First-principles data

## Pb(001)/diamond-structured C(110) interface
r2SCAN+rVV10 results
interlayer distance at the interface: 2.04 angstrom

## Cd(0001)/rutile-structured TiO$_2$(100) interface
r2SCAN+rVV10 results
interlayer distance at the interface: 2.64 angstrom

## Ag(001) on HfO2(−111) (baddeleyite structure)
r2SCAN+rVV10 results
interlayer distance at the interface: 1.94 angstrom

## Cr(110)/CaCO$_3$(10−14) interface
r2SCAN+rVV10 results
interlayer distance at the interface: 1.92 angstrom

## Pt3Sn(111) on Si3N4(10−10) (α-silicon nitride structure)
r2SCAN+rVV10 results
interlayer distance at the interface: 1.75 angstrom

## CuZn(110) on TiO2-ended SrTiO3(001) (cubic perovskite structure)
r2SCAN+rVV10 results
interlayer distance at the interface: 2.49 angstrom

## Re(0001)/ZnTiO$_3$(0001) interface
r2SCAN+rVV10 results
interlayer distance at the interface: 2.11 angstrom

## Ir(111)/SrO(001) interface
r2SCAN+rVV10 results
interlayer distance at the interface: 2.47 angstrom

## Y(0001)/HfGeO$_4$(112) interface
r2SCAN+rVV10 results
interlayer distance at the interface: 0.88 angstrom

## CoAl(110)/LaScO$_3$(001) interface
r2SCAN+rVV10 results
interlayer distance at the interface: 1.95 angstrom

## Pt(001)/Mo$_2$N(101) interface
r2SCAN+rVV10 results
interlayer distance at the interface: 1.84 angstrom

## TiAl(101)/MoN(10−10) interface
r2SCAN+rVV10 results
interlayer distance at the interface: 1.56 angstrom

## CuPd(110) on NaTaO3(010) (orthorhombic perovskite structure)
r2SCAN+rVV10 results
interlayer distance at the interface: 2.08 angstrom

## K(110)/SrF$_2$(110) interface
r2SCAN+rVV10 results
interlayer distance at the interface: 2.47 angstrom

## Ti(0001)/SrO(001) interface
r2SCAN+rVV10 results
interlayer distance at the interface: 2.38 angstrom

## K(110)/Si-ended La$_2$SiO$_5$(010) interface
r2SCAN+rVV10 results
interlayer distance at the interface: 1.63 angstrom